When MgSnO2 [Amm2] is calculated with PBE+D3(BJ), the a is 3.123 angstrom, the cell length b is 3.205 angstrom, the unit cell dimension c is 10.86 angstrom, the mass density is 5.349 g/cm3 and the average nearest-neighbor distance ⟨dNN⟩ is 2.108 angstrom.
When a 2D form of WO₂ (tungsten(IV) oxide) is calculated with HSE06@PBE, the calculated lowest direct band-gap energy E_dir is 2.700 eV.
When ordered Sc₀.₅In₀.₅N [P4/mmm] is calculated with HSEsol, the calculated electronic band gap is 1.71 eV.
When AuCu₂AsSe₃S [Cm] (+3% uniaxial strain along [001]) is calculated with DFT-PBE, the cell volume per atom is 22.9 A^3/atom.
When SnGe₂Te₃ [P1] (P1 order with 50% unlike pairs) is calculated with DFT-PBEsol, the cell volume per atom is 27.6 A^3/atom.
We ran DFT-PBE on Co₄GaGe₃ [Pmc2₁] (at 6 GPa) and found that its longest Ga bond length in the first coordination shell is 2.919 angstrom and its volumetric strain is -3.717 %.
We ran DFT-PBEsol on a 2D form of SrSbSe₂H (on the lattice of SrSbSe2F) and found that its work function is 4.79 eV.
When Co2Al9 [P21/c] (on the lattice of Ir2Al9) is calculated with AM05, the calculated electronic band gap is 0.00 eV.
We ran DFT (LDA) on InBSb2 [R3m] and found that its N(E) within ~0.2 eV of EF is 0.191 states/eV per atom, its mean Fermi speed is 4.588 10⁵ m/s, its isotropic shear modulus μ (Hill approximation) is 23.55 GPa, its VRH Young's modulus is 62.28 GPa, its single-crystal elastic constant C11 is 75.94 GPa and its single-crystal elastic constant C12 is 36.55 GPa.
When ordered Sn₀.₅Ge₀.₅O₂ [Cmmm] is calculated with WC, the frequency of the lowest Γ-point optical mode (negative values denote imaginary frequencies) is 52.11 cm-1.
When InPO₄ (indium(III) phosphate) [Cmmm] is calculated with DFT-PBE, the E_form is -1.48 eV atom⁻¹.
We ran HSE06@PBE on ordered MgCdPBr₀.₅Cl₀.₅ [C2] (+1.5% uniaxial strain along [010]) and found that its calculated electronic band gap is 2.42 eV.
When Na3LiCl3I [R3m] (+2% biaxial strain in the (0001) plane) is calculated with DFT-PBEsol, the calculated electronic band gap is 2.87 eV.
We ran SevenNet-l3i5+D3(BJ) (machine-learned potential) on monoclinic zirconium oxide [P2₁/c] (-1% uniaxial strain along [010]) and found that its elastic strain energy is 0.840 meV atom⁻¹ and its σ (uniaxial, tension positive) is -2.169 GPa.
When PbCd₄S₅ [I4/mmm] is calculated with PET-MAD-S 1.6 (machine-learned potential), the frequency of the lowest Γ-point optical mode (negative values denote imaginary frequencies) is 38.62 cm-1.
When ordered CrW₀.₅Mo₀.₅N₂ [P3m1] (P3m1 order with 14% unlike pairs) is calculated with DFT-PBE, the E_form is -0.37 eV atom⁻¹.